When Sc substituting for Ti in Ag2Cu2TiS4 (I-42m) (1 in 4) is calculated with SevenNet-0 (machine-learned potential), the ΔE_sub is 0.20 eV.
When Pb_As in BaScAs (P4/nmm) (1 in 8) is calculated with optB86b-vdW (remark: doubtful: it includes the strain energy of another functional's geometry), the ΔE_sub is 2.01 eV.
We ran SevenNet-0+D3(BJ) (machine-learned potential) on Br_I in SbSeI (P2_1/c) (1 in 12) and found that its ΔE_sub is -0.20 eV.
We ran vdW-DF2 on Si substituting for As (site 3 of 5) in Al2B4PAs5 (Cm) (1 in 15) and found that its ΔE_sub is 0.18 eV.
When Ir_Si in ZrNi2Si2 (I4/mmm) (1 in 10) is calculated with r2SCAN+rVV10+SOC, the ΔE_sub is 1.91 eV.
When Ru_Rh in LiScRhSb (F-43m) (1 in 8) is calculated with GGA-PBEsol, the ΔE_sub is 1.15 eV.
When Ru_Al in delafossite AgAlO2 (R-3m) (1 in 7) is calculated with GGA-PBEsol, the ΔE_sub is 6.21 eV.
We ran PET-OMat-S (machine-learned potential) on N substituting for S in AuAg2S2 (I4/mmm) (1 in 10) (remark: doubtful: it includes the strain energy of another functional's geometry) and found that its ΔE_sub is 3.01 eV.
We ran optPBE-vdW on Br_Te (site 2 of 2) in TaTe2H (R3m) (1 in 32) (remark: doubtful) and found that its ΔE_sub is 0.35 eV.
We ran HSE on In_Ge (site 4 of 4) in Ge4C (P-1) (1 in 24) and found that its ΔE_sub is 1.14 eV.
When Sn_Al in YPt2Al3 (P-3m1) (1 in 27) is calculated with GGA-PBEsol, the ΔE_sub is 0.92 eV.
When Ga_As in ordered Sc5Sb1.5As1.5 (P-62m) (1 in 6) is calculated with PET-MAD-S 1.6 (machine-learned potential), the ΔE_sub is 1.14 eV.
When N substituting for O (site 1 of 2) in ScGe2TaO8 (I-4m2) (1 in 32) is calculated with WC (remark: doubtful: it includes the strain energy of another functional's geometry), the ΔE_sub is 4.51 eV.
We ran r²SCAN on In_Bi in Ni5GaBi (P4/mmm) (1 in 4) and found that its ΔE_sub is -0.31 eV.
We ran MS-B86bl on Li_Mg in BaMgAl3 (I-4m2) (1 in 9) (remark: doubtful: it includes the strain energy of another functional's geometry) and found that its ΔE_sub is 0.16 eV.
When Bi_Te in AgCu2SbTe4 (I-42m) (1 in 20) is calculated with HSE, the ΔE_sub is 1.24 eV.
When Mg substituting for Si in orthorhombic PtSi (Pnma) (1 in 16) is calculated with MACE-MPA-0 (machine-learned potential), the ΔE_sub is -0.41 eV.
We ran HSE on Na_Li in Li2Cu2TeO6 (C2/m) (1 in 8) and found that its ΔE_sub is 0.57 eV.
We ran HSE on W_I (site 2 of 4) in NaAuI4O12 (P1) (1 in 8) (remark: doubtful: two programs disagree under PBEsol) and found that its ΔE_sub is -6.03 eV.
We ran r²SCAN on Bi_Mg in Mg2Pb3S5 (C2/m) (1 in 6) and found that its ΔE_sub is 3.04 eV.
When Bi_Sn in La4Ag3Sn (I4/mmm) (1 in 4) is calculated with OFR2 (remark: doubtful: it includes the strain energy of another functional's geometry), the ΔE_sub is -0.16 eV.
When Ge_Al (site 2 of 2) in MnFeAl2 (I-4m2) (1 in 18) is calculated with PET-OMat-S (machine-learned potential), the ΔE_sub is 0.40 eV.
We ran r2SCAN+SOC on Ge_As in ordered BaAgAs0.5Sb0.5 (P-6m2) (1 in 4) and found that its ΔE_sub is 1.43 eV.
When Mg_Li (4-fold site) in ordered K0.4Li0.6I (C2/m) (1 in 9) is calculated with rMS-RPBEl (remark: doubtful: it includes the strain energy of another functional's geometry), the ΔE_sub is 2.37 eV.